DFT results

According to PBEsol ΔSCF on HSE06 geometries, a Hf atom (bonded to 8 O at 2.05 to 2.60 Å; 3.3 Å from the defect's centre; 1.4 Å into the monoclinic HfO2 from the interface) at an O vacancy with added N (charge +2; spin moment 1 μB; 0.3 Å into the amorphous SiO2 from the interface) in a stack of m-HfO<sub>2</sub>(001)/a-SiO<sub>2</sub> heterostructure (remark: atoms' shifts narrowly missed their lab check; one small model of the interface; the mean of any spin-split line; includes a wider rearrangement of the stack; atoms move off their sites; the frozen core made Hf's shifts 21% too large in test molecules) has a Hf 4f CLS vs. the same atom with the defect absent of 0.69 eV.